Rb7H5S (space group Cmcm) / DFT-r2SCAN / r2SCAN band gap without spin-orbit coupling 2.84 eV
monoclinic barium bismuthate (space group C2/m) / r2SCAN + SOC / E_g (r2SCAN+SOC) 0.22 eV
BiInS2 (space group R-3m) / r2SCAN+rVV10 / 3p orbital population per S atom (occupied states) 4.6 / sulfur 3p band centre (filled states only, Fermi level at zero) -3.70 eV
Tl3MnSc3S8 (space group R-3m) / DFT-r2SCAN / V_zz(Sc) 1.39 ×10²¹ V/m² / asymmetry parameter η of the Sc EFG tensor 0.03 / modulus of the scandium nuclear quadrupole coupling e²Qq/h 7.42 MHz / Sc NQR frequency ν_NQR (highest line) 1.59 MHz